molecular O2 at an interstitial site in a-InGaZnO4 generated with a cooling rate of 270 K/ps, charge -2, as a peroxide ion, with O bonded to In at 2.05 Å, and O bonded to In at 2.17 Å, Ga at 2.17 Å by r2SCAN (remark: a learned potential made the glass; in a larger cell the conduction band may take its electrons) → d_O–O 1.474 Å, ω_max of the defect (harmonic, host fixed) 897 1/cm, avg. Bader charge per atom of that O -0.70 e
amorphous In-Ga-Zn-O (In:Ga:Zn = 2:1:2), O atom (bonded to 2 In and 2 Zn; 2.79 Å from the defect) at an O vacancy (charge +2; the missing O was bonded to 2 In and 2 Zn; nearest metals Zn at 1.8 Å, In at 2.3 Å, Zn at 2.9 Å, In at 2.9 Å and Zn at 3.2 Å) by LAK on r2SCAN geometries (remark: such values missed their lab check; a learned potential made the glass) → C_Q (e²qQ/h) of ¹⁷O -2.14 MHz
W(N(CH3)2) adsorbed on Si-terminated tetragonal WSi2(112) by RPBE//rev-vdW-DF2 (remark: the same calculation in rev-vdW-DF2 missed its lab check) → formation energy (reference phases: W(s), CH4(g), NH3(g), H2(g)) 2.02 eV
gaseous MoO2Br⁻, anion of: bromodioxomolybdenum by ωB97M-V//ωB97X-D3(BJ) (remark: a ground state's spin is unsure) → ground-state multiplicity 3
clean Rh(111), intact adsorbed NH2, coverage 1.01 per nm² by r2SCAN on r2SCAN+rVV10 geometries → electron work function (EWF) with adsorbate 4.69 eV
gas-phase ion-pair formation e⁻ + AlCl(NMe2) → Al(NMe2)⁺ + Cl⁻ + e⁻ by CCSD(T)//ωB97X-D3(BJ) (remark: not checked against measurements) → thermochemical onset at 0 K 7.68 eV
Si(001)-2×1 with adsorbed H on all spectator sites, band of the Ge-H stretch of GeH bonded to Ge and two Si (one mode per cell) at the reacting site after the step SnH4(g) → SnH3* + H* (at the two atoms of one dimer (bare Ge and bare Ge)), 2.4 nm² cell by r2SCAN+rVV10 (remark: not checked against measurements; this method's intensities are noisy on Si and Ge, and weak ones by twofold or more; the product may have lower forms) → infrared intensity I⊥ (per cell, field perpendicular to the surface plane) 20 km/mol
HfZrO4 [Pc], N_i, polar orthorhombic phase, Hf and Zr in alternate (001) planes, charge -2, spin 1/2, about C1 symmetry, nucleus: O with 2 Zr at 2.03 to 2.61 Å and 2 Hf at 2.08 to 2.15 Å, 2.55 Å from the atom with the most spin by DD-PBE0 on HSE06 geometries (remark: this charge is never the stable one) → isotropic ¹⁷O HFCC -11.3 MHz, oxygen-17 anisotropic hyperfine constant b, defined by A∥ = a + 2b -4.07 MHz, Voronoi atomic spin population ρ 0.024 electrons
gaseous SnMe2(SiH3)⁺, singlet, cation of: dimethyl(silyl)tin by ωB97X-D3(BJ) → vibrational zero-point energy 2.641 eV
Nb [Im-3m], freestanding 1.41-nm-thick (110)-oriented thin film, 6 atomic layers by RPBE on rescaled r2SCAN geometries → Fermi-level DOS per atom 1.39 states/(eV atom)
clean Ru(0001), reaction MoCp2H2 → MoH(C5H5)2* + H* (MoCp2H2 = bis(cyclopentadienyl)dihydridomolybdenum), 1.01 nm² cell by r2SCAN+rVV10 (remark: this method missed its lab check on barriers; a higher saddle may lie on the way; a lower path may exist; a structure isn't fully relaxed) → TS energy relative to separated reactants -2.48 eV
bare Mo(110), Mo(CO)6 adsorbed on a full inhibitor layer of bis(dimethylamino)dimethylsilane (bound by SiMe2(NMe2)2 → SiC6H17N2* + ½ H2; 2.0 per nm²), less one molecule per cell,, 1.54 nm² cell, gas at 10 Pa by transition-state theory on optB88-vdW//r2SCAN+rVV10 (remark: not checked against measurements; with estimated vibrations) → log10 θeq of the intact molecule at 250 °C, neglecting reactions -8.2
amorphous Si3N4 with surface densities of 4.3 NH2 and 4.3 NH per nm², reaction [C6H4N3]* + MoCl5 → Cl* + [C6H4N3]MoCl4 at a full inhibitor layer of benzotriazole (bound by benzotriazole + NH2* → C6H4N3* + NH3; 3.4 per nm²), less one molecule per cell,, 1.16 nm² cell by r2SCAN+rVV10 (remark: not checked against measurements; its edge-sharing tetrahedra may be unusually reactive; one patch of a glass that a learned potential made; the slab has a lower form) → TS energy relative to separated reactants -0.16 eV, barrier height measured from the adsorbed state 1.09 eV, E(adsorbed products) − E(separated reactants) -0.75 eV, overall reaction energy, separated reactants to separated products 0.26 eV
NiSi2 [Fm-3m], (110) slab, fluorite-type structure, 17.1 Å slab, relaxed in the 1×1 cell, cut between atomic planes 1.90 Å apart, with Ni and Si outermost on both sides by r2SCAN → WF 4.6 eV [experimental value: NiSi2 (Fm-3m): work function 5.03 eV]
HCO(ads) → CH(ads) + O(ads) on CoAl(110) with mixed Al/Co termination by harmonic transition-state theory on RPBE//rev-vdW-DF2 → base-10 logarithm of the forward reaction rate constant in s⁻¹ at 200 °C 7.6, base-10 logarithm of the forward reaction rate constant in s⁻¹ at 300 °C 8.5, base-10 logarithm of the forward reaction rate constant in s⁻¹ at 400 °C 9.2, log10 of the reverse reaction rate per site in s⁻¹ at unit coverages and 300 °C 2.3
Zn/Nb co-substituted wurtzite GaN with cation-site fractions of 25% Zn and 12.5% Nb, stress-free, one quasi-random Ga30Zn12Nb6N48 cell by HSE06 (remark: not checked against measurements) → a-axis lattice constant 3.244 Å, lattice constant c 5.226 Å